Compound & Method & Result \\
\hline
isolated H adatom on the bare NiAl(110) surface & r²SCAN+rVV10 & distance to the nearest Ni atom (at the easiest hop's saddle) 1.54 Å; height above the clean surface's outermost atom (at the easiest hop's saddle) 1.10 Å; Bader charge (at the easiest hop's saddle) -0.47 e; magnitude of its Hirshfeld spin moment (at the easiest hop's saddle) 0.00 μB \\
individual S atom on the (100) surface of Ni & RPBE & distance to the nearest Ni atom (at its lowest site) 2.21 Å; height above the clean surface's outermost atom (at its lowest site) 1.35 Å; Bader charge (at its lowest site) -0.57 e; magnitude of its Hirshfeld spin moment (at its lowest site) 0.05 μB \\